Computed values

## Ga2MgN4Si [Pmn21]
r²SCAN+rVV10 results
formation energy per atom: -1.06 eV atom⁻¹

## ZnF2 [Pnma]
r2SCAN meta-GGA results
compression modulus: 36 GPa
measured: ZnF2 (P42/mnm): bulk modulus 105.2 GPa (adiabatic)

## Ba16CuAl6TaSb8S40 [Cm]
HSEsol results
calculated bandgap: 1.70 eV

## AgAlS6Te2Zn6 [Pmn21]
HSE06 hybrid DFT results
calculated Eg (with SOC): 2.69 eV